Simulation summary

ordered ZnSe0.25S0.75 [P-43m], P_S, an ordered alloy by r²SCAN -> distance from the P atom to its nearest neighbour, Zn (charge 0) 2.30 Å, displacement of the P atom from the lattice site (charge 0) 0.06 Å